Simulation summary

When GaP:Mg ([Mg] = 7×10¹³ cm⁻³, ε = +0.42%) is calculated with VASP (PBEsol) (remark: the next with an even envelope), the splitting ΔE to the next level is 21.9 meV.
When OsTc4TiN2 (10-10) (space group P-6m2) is calculated with r2SCAN meta-GGA, the surface energy is 2.94 J/m^2.
We ran r2SCAN with independent particles and HSE06's gap, at 589 nm on NaVO4H2 (space group Fdd2) (gap: HSE06, wavelength: 589, thickness: 500) and found that its refractive index at 589 nm (for photon energies below the direct gap) is 1.82 and its Δn at 589 nm (for hν < direct Eg) is 0.137.
When the H interstitial (H(i)) in Ga3IrSc3Ge2 (space group P-62m) is calculated with r2SCAN meta-GGA, the binding energy for single-H insertion is -0.79 eV, the effective volume of one added hydrogen atom is 2.6 Å³ and the change in total cell magnetisation on addition of one hydrogen atom is 0.00 μ_B.
When Ra2BaZrO5 (space group P4/nmm) is calculated with r2SCAN meta-GGA, the formation energy is -3.14 eV atom⁻¹.
When a crystal of CuAlO2 grown at anion share 1, copper share 1 and a temperature of 850 °C, with beryllium doping of 10^15 per cm³ is calculated with VASP (PBEsol), the log₁₀ of the charge carried by compensating defects in e per cm³ is 15.32.
When In replacing Cd (In(Cd)) in Cd3Tl2Cl8 (space group R-3m) is calculated with the study of a defect (r2SCAN+rVV10, against HSE06's band edges), the E_form (mid-gap Fermi level, growth conditions favoring the defect) is 0.08 eV.
When cubic BaSnO3 (space group Pm-3m) is calculated with DD-r2SCANH with spin-orbit coupling, the DD-r2SCANH minimum direct gap minus fundamental gap is 0.38 eV.